First-principles data

Within LAK on r²SCAN geometries, an O atom (bonded to 1 In, 1 Ga and 2 Zn; 3.44 Å from the defect) at an O vacancy (charge 0; the missing O was bonded to 3 In and 1 Ga; nearest metals In at 1.9 Å, In at 2.1 Å, In at 2.3 Å, Ga at 2.9 Å and Zn at 3.3 Å) in amorphous indium gallium zinc oxide with an atomic ratio of In:Ga:Zn = 3:1:2 (remark: such values missed their lab check; a learned potential made the glass) is found to have a NQCC C_Q for ¹⁷O of -3.34 MHz.

the second transition state in the aqueous oxidation of the Ge-Ge bond of Ge(OH)2F-GeH3 (a cluster model of germanium) by H2O2 (3 further explicit waters, etchant at 1 mol/L, multistep oxidation; at this point: Ge-O forms, Ge-Ge breaks, O-O breaks and H transfer) was studied in ωB97M-V/SMD//B3LYP-D4, where its WBI(Ge–Ge_leaving) equals 0.66, its q_IAO(central Ge) equals 1.46 e and its IAO partial charge of the leaving germanium atom equals 0.34 e.

the reaction TiBr4* + SiCl3* → TiBr3* + SiBrCl3* on Si-terminated TiSi(210) (axes b < c < a) was studied in harmonic transition-state theory on r²SCAN+rVV10//rev-vdW-DF2 (remark: the same calculation in rev-vdW-DF2 missed its lab check on barriers; only an estimate, as no saddle converged), where its log10 of the site-normalized forward rate constant in s⁻¹ at unit coverages, 200 °C equals -1.2, its log10 of the site-normalized forward rate constant in s⁻¹ at unit coverages, 300 °C equals 1.2, its log10 of the site-normalized forward rate constant in s⁻¹ at unit coverages, 400 °C equals 2.8 and its base-10 logarithm of the per-site reverse rate constant in s⁻¹ at 300 °C and unit coverages equals 12.1.

a-In-Hf-O (In:Hf = 5:1) containing an H_i defect (155-atom sample no. 6, Fermi level at the conduction band minimum, against ½H2) was studied in r2SCAN meta-GGA (remark: a learned potential made the glass; not checked against measurements), where its defect formation energy at the lowest-energy site, q = +1 equals -1.38 eV and its energy of formation at the most favourable site (charge -1, only the hydride included at -1) equals 1.09 eV.

Within binary-encounter-Bethe (BEB) theory on G0W0 levels//ωB97X-D3(BJ), gaseous WBr2 (name: tungsten dibromide) (remark: not checked against measurements) is found to have a peak total electron-impact ionisation cross-section of 14.8 Å² and a peak position of the electron-impact ionization cross section of 60 eV.

An H atom (neighbours In at 1.91 Å (which has 5 O), In at 2.08 Å (5 O), In at 2.37 Å (5 O); nearest O at 2.55 and 2.64 Å; H at 2.30 Å) at an O vacancy holding two H (charge 0; as two H on metals; the missing O was bonded to 3 In and 1 Zn; nearest metals In at 2.1 Å, In at 2.1 Å, Zn at 2.3 Å, In at 2.5 Å and Zn at 2.9 Å) in amorphous In-Ga-Zn oxide (In:Ga:Zn = 3:1:1) was studied in HSE06 on r²SCAN geometries (remark: such values missed their lab check, which had only other elements; a learned potential made the glass), where its ²H QCC (C_Q) equals 0.050 MHz and its electric field gradient asymmetry parameter equals 0.30.

Mg diffusion in the Cu bulk was studied in r2SCAN meta-GGA (remark: this method missed its lab check), where its Q = E_f + E_m (E_f = 0 if no defect must form) equals 1.79 eV.

Within r²SCAN+rVV10, (In, F)-codoped TiO2 in the α-PbO2 structure (1 In_Ti + 1 F_O in 16 f.u.) (lowest arrangement found, stress-free, space group P1) (remark: not checked against measurements; the α-PbO2-type cell's phonons weren't tested) is found to have an average distance from Ti to its bonded neighbors of 1.939 Å, an effective coordination number of Ti of 5.5, an average distance from In to its bonded neighbors of 2.106 Å and an effective coordination number of In of 5.8.

An O atom (neighbours Ga at 1.84 Å (which has 4 O), Ga at 1.87 Å (4 O), Ga at 1.88 Å (4 O); 2.55 Å from the defect) at an O vacancy (charge 0; the missing O was bonded to 3 Ga; nearest metals Ga at 1.4 Å, Ga at 1.7 Å, Ga at 2.4 Å, Ga at 3.5 Å and In at 3.6 Å) in amorphous indium gallium zinc oxide with an atomic ratio of In:Ga:Zn = 1:4:1 was studied in r2SCAN meta-GGA (remark: such values missed their lab check; a learned potential made the glass), where its NQCC C_Q for ¹⁷O equals 5.53 MHz and its electric field gradient asymmetry parameter equals 0.28.

Within LAK on r²SCAN geometries, α-Ga2O3 (R-3c) with Zr on 3.12% of the Ga sites (1.3×10²¹ cm⁻³) (periodic array of neutral dopants, at the undoped r2SCAN lattice, no spin-orbit coupling) (remark: not checked against measurements) is found to have a calculated bandgap of the undoped material of 3.834 eV.

the reactant complex of the gas-phase reaction Ru(dmpd)2 + C6H5OH → Ru(OC6H5)(dmpd) + Hdmpd (singlet; second reactant: a molecular model of a phenolic hydroxyl; surface modeled: an oxidised carbon mask, or a resist; Hdmpd: 2,4-dimethyl-1,3-pentadiene, dmpd: 2,4-dimethylpentadienyl) was studied in PBE0-D3(BJ)//ωB97X-D3(BJ) (remark: not checked against measurements), where its relative enthalpy ΔH at 298 K (isolated reactants taken as zero) equals -34.7 kJ/mol.

Within HSE06 ΔSCF on r²SCAN geometries, a Zn atom (neighbours O at 1.90, 1.96, 1.96 and 2.01 Å; nearest metal Zn at 2.59 Å; 3.76 Å from the defect) at an O vacancy (charge +2; the missing O was bonded to 1 Ga and 2 Zn; nearest metals Ga at 2.4 Å, Zn at 2.7 Å, Zn at 2.7 Å, Zn at 2.7 Å and Zn at 2.8 Å) in amorphous gallium-zinc oxide (1:5 Ga:Zn) (remark: not checked against measurements; a learned potential made the glass; without the cell's charged background, about 0.2 eV higher per unit of positive charge) is found to have a Zn 2p core-level binding energy shift relative to the Zn average in the defect-free film of 0.31 eV.

A vacancy–H defect pair (V_As–H_i) in c-BAs (charge +1, C3v symmetry, local vibrational mode: the highest of 3 found about its light atoms, mainly a stretch of B-H) was studied in r2SCAN meta-GGA, where its H→D isotope shift of the defect's harmonic vibrational frequency equals -651.4 1/cm, its ratio of harmonic wavenumbers before and after replacing the H atom in the defect with deuterium equals 1.359 and its harmonic isotope shift for ¹¹B → ¹⁰B at a B atom 1.20 Å from the defect's H equals 9.8 1/cm.

Within harmonic transition-state theory on rev-vdW-DF2, Al(C2H5)3* + ZrCl4* → Al(C2H5)3Cl* + ZrCl3* on the Al-terminated D023 ZrAl3(110) surface (remark: this method missed its lab check on barriers; further bonds break past the saddle) is found to have a log10 of the site-normalized forward rate constant in s⁻¹ at unit coverages, 200 °C of -2.2, a log10 of the site-normalized forward rate constant in s⁻¹ at unit coverages, 300 °C of 0.5, a log10 of the site-normalized forward rate constant in s⁻¹ at unit coverages, 400 °C of 2.4 and a base-10 logarithm of the per-site reverse rate constant in s⁻¹ at 300 °C and unit coverages of 7.2.

Within RPBE on rescaled r²SCAN geometries, a freestanding nanowire (growth direction [100], diameter 0.44 nm) of TaC (Fm-3m) (6 atoms per repeat, as Ta3C3) is found to have a g(E_F), electronic density of states per atom at the Fermi level of 0.458 states/(eV atom).

A C–Sr defect pair (C_O–Sr_Zr) in monoclinic ZrO2 (in its lowest form at each charge) was studied in r2SCAN meta-GGA (remark: not checked against measurements), where its relaxation volume in charge state -1 with the Fermi level at the valence band maximum equals 17.9 Å^3 and its charge-state -1 relaxation volume, Fermi level pinned to the conduction band edge equals 17.8 Å^3.